Q: What does PBE give for CsPt<sub>2</sub>Se<sub>3</sub> (R-3m, no. 166)?
A: The V/N is 30.0 Å³/atom.